compound, symmetry, theory, remark, "mixing enthalpy (reference states: Sn and Si, both in space group I41/amd) [meV per atom]"
Sn₃Si, "P4̄m2, #115", PBE, doubtful: it includes the strain energy of another functional's geometry, 150.3